Calculated properties

When a substitutional Hf impurity at the Zr site (site 2 of 2) in AuZr4C2As [#187] (1-in-16 replacement) is calculated with PBEsol, the mean density of states in a window of roughly ±0.4 eV centred on EF is 0.538 states/eV per atom.

We ran HSE06 on Sn2GaCuO6 [#146] and found that its mean density of states in a window of roughly ±0.4 eV centred on EF is 0.190 states/eV per atom.

When a substitutional Pt impurity at the Ag site in AgAu2 [#139] (1-in-9 replacement) is calculated with r2SCAN+SOC (remark: doubtful), the mean density of states in a window of roughly ±0.4 eV centred on EF is 0.249 states/eV per atom.

When neutral Ru on the Y site (14-fold site) in Pt3RuY4 [#123] (32-atom supercell) is calculated with vdW-DF2, the mean density of states in a window of roughly ±0.4 eV centred on EF is 0.661 states/eV per atom.

We ran HSEsol on a neutral Cd vacancy defect in CdAuCs2O [#2] (30-atom supercell) and found that its mean density of states in a window of roughly ±0.4 eV centred on EF is 0.097 states/eV per atom.

When anticotunnite Mg2Si is calculated with HSE06, the mean density of states in a window of roughly ±0.4 eV centred on EF is 0.139 states/eV per atom.

We ran r²SCAN on a neutral Ni-on-Ga antisite (4-fold site) in SrPtNiGa2 [P4/nmm] (30-atom cell) and found that its mean density of states in a window of roughly ±0.4 eV centred on EF is 0.526 states/eV per atom.

We ran HSE03 on Rh substituting for Pd in L12 FePd3 [Pm-3m] (1 in 24) and found that its mean density of states in a window of roughly ±0.4 eV centred on EF is 0.444 states/eV per atom, its near-EF spin polarization is -34.12 % and its max. atomic spin moment ms is 3.827 μ_B.

When Pt7Hf [#12] is calculated with r2SCAN-L, the mean density of states in a window of roughly ±0.4 eV centred on EF is 0.807 states/eV per atom.

We ran r2SCAN+D3(BJ)-ATM on a neutral Si vacancy defect in IrTaSi [#62] (24-atom supercell) and found that its mean density of states in a window of roughly ±0.4 eV centred on EF is 0.462 states/eV per atom.

When a substitutional Al impurity at the Sn site in Bi2SnIn2 [#12] (12.5% Al doping) is calculated with BEEF-vdW (remark: doubtful), the mean density of states in a window of roughly ±0.4 eV centred on EF is 0.402 states/eV per atom.

When a substitutional Bi impurity at the Pd site (site 2 of 2) in TiAl3-type InPd3 (1-in-24 replacement) is calculated with r2SCAN+SOC, the mean density of states in a window of roughly ±0.4 eV centred on EF is 0.420 states/eV per atom.

We ran r²SCAN on a substitutional Ir impurity at the Al site in AlB2 [#191] (1-in-24 replacement) and found that its mean density of states in a window of roughly ±0.4 eV centred on EF is 0.133 states/eV per atom.

When Ge substituting for Ga in Ca2IrGaO6 [C2/m] (1 in 4) is calculated with MS0, the mean density of states in a window of roughly ±0.4 eV centred on EF is 0.356 states/eV per atom, the near-EF spin polarization is -59.59 %, the total magnetic moment per cell is 6.966 μ_B and the max. atomic spin moment ms is 1.005 μ_B.

We ran PBEsol on Rh2CaP2 [#139] and found that its mean density of states in a window of roughly ±0.4 eV centred on EF is 0.514 states/eV per atom.

We ran r²SCAN on a substitutional In impurity at the Al site in AlGa2Pt4Y [#166] (1-in-4 replacement) and found that its mean density of states in a window of roughly ±0.4 eV centred on EF is 0.269 states/eV per atom.

We ran OFR2 on a neutral Ag vacancy in Au5Ag [Amm2] (36-atom cell) and found that its mean density of states in a window of roughly ±0.4 eV centred on EF is 0.310 states/eV per atom.

When a substitutional Cu impurity at the Pt site in Zn3PtCa3 [#2] (1-in-4 replacement) is calculated with r²SCAN, the mean density of states in a window of roughly ±0.4 eV centred on EF is 0.580 states/eV per atom.

When a neutral Ti vacancy defect (next to 6 N) in NbTi4CN4 [#139] (50-atom supercell) is calculated with PBEsol, the mean density of states in a window of roughly ±0.4 eV centred on EF is 0.371 states/eV per atom.

We ran HSE06 on a neutral Pt vacancy defect (site 1 of 4) in ZnPt9Sc2 [#123] (24-atom supercell) and found that its mean density of states in a window of roughly ±0.4 eV centred on EF is 0.566 states/eV per atom.

We ran EV93 on a substitutional Zr impurity at the Am site in AmRbCO5 [#194] (16.7% Zr doping) (remark: doubtful) and found that its mean density of states in a window of roughly ±0.4 eV centred on EF is 0.379 states/eV per atom and its near-EF spin polarization is 84.41 %.

When the neutral Bi self-interstitial in Bi2Pd9Pt [#123] (24-atom supercell) is calculated with SCAN+rVV10, the mean density of states in a window of roughly ±0.4 eV centred on EF is 0.769 states/eV per atom.

When Ru3TbB2 [#191] is calculated with PBEsol, the mean density of states in a window of roughly ±0.4 eV centred on EF is 1.303 states/eV per atom, the near-EF spin polarization is -48.48 % and the max. atomic spin moment ms is 5.974 μ_B.

We ran LDA on a neutral N interstitial in CaAu2 [Imma] (24-atom cell) and found that its mean density of states in a window of roughly ±0.4 eV centred on EF is 0.297 states/eV per atom.